DFT results

r²SCAN predicts that orthorhombic Y2PdAgGa4 (Amm2, no. 38) has an occupation n_4s per Ga atom of 1.1, a barycentre of the filled part of the Ga 4s band referenced to the Fermi energy of -6.83 eV, an occupation n_4p per Ga atom of 2.3 and a barycentre of the filled part of the Ga 4p band referenced to the Fermi energy of -3.01 eV.
r²SCAN gives cubic AuTi2S4 (Fd-3m, no. 227) a ratio of absorption cross-section to particle volume for a small sphere suspended in water at wavelengths of 400 to 700 nm of 17 μm²/μm³ and a ratio of absorption cross-section to particle volume for a small sphere suspended in water at wavelengths of 700 to 1350 nm of 6.5 μm²/μm³.
r²SCAN+rVV10 gives rhombohedral PtBi2Se (R-3m, no. 166) a wavelength of the dip in reflectivity of 480 nm and a reflectivity at the dip wavelength of 66 %.
r²SCAN+rVV10 gives triclinic C3H12N12O2 (P-1, no. 2) a distance to the convex hull of 367 meV atom⁻¹, a cohesive energy of the solid of 3.98 eV atom⁻¹ and a density of 1.65 g/cm³.